{"compound": "MgAl2S4", "space_group": "Pnma", "system": "neutral Mg vacancy, 28-atom cell", "method": "PBEsol+D3(BJ)", "remark": "doubtful: the moment doesn't fit the electron count, so bands are partly filled on this k-mesh", "total magnetic moment per cell [Bohr magnetons]": 1.186, "largest single-site spin moment (m_max) [Bohr magnetons]": 0.175}
{"compound": "Ag2PdSn", "space_group": "Pmmn, no. 59", "method": "LDA", "unit-cell parameter a [Å]": 4.633, "lattice constant b [Å]": 5.582, "cell length c [Å]": 5.154, "density [g/cc]": 10.98, "mean nearest-neighbour distance [Å]": 2.768, "shortest interatomic distance [Å]": 2.763}
{"compound": "Ge3HfSi2N8", "space_group": "C2", "method": "LDA", "density [g/cc]": 6.150, "mean nearest-neighbour distance [Å]": 1.768, "unit-cell parameter a [Å]": 9.614, "lattice constant b [Å]": 6.575, "cell length c [Å]": 6.549, "conventional unit-cell parameter β [°]": 132.6}
{"compound": "Ru", "space_group": "Fm-3m", "method": "r2SCAN", "unit-cell parameter a [Å]": 3.784}